Crystal; Symmetry; System; Theory; Remark; Result
full-Heusler Fe2TiSi; -; (100) facet, 2 Fe termination above TiSi and, on the other side, TiSi termination above 2 Fe; DFT (r2SCAN); -; "mean surface energy 3.59 J/m²; mean tensile surface stress averaged over directions 4.7 N/m"
ordered Mg0.8Cd0.2S; #119; vacancy on the Mg sublattice, 4e site (0, 0, 0.4); r2SCAN with HSE06 band edges; further charges may be stable; "unpaired electrons (charge +4) 0.00; unpaired electrons (charge +2) 0.00; unpaired electrons (charge -1) 1; unpaired electrons (charge -2) 0.00"
alpha-quartz SiO2; #154; C–Mg defect pair (C_O–Mg_Si); DFT (r2SCAN); the host may rearrange around Mg_Si(0); binding energy (positive if they attract) (C_O(0) + Mg_Si(0) → C_O–Mg_Si(0)) 4.63 eV
BaSrSi; #62; (101) facet, Ba termination above Si; DFT (r2SCAN); -; tensile surface stress averaged over directions 0.2 N/m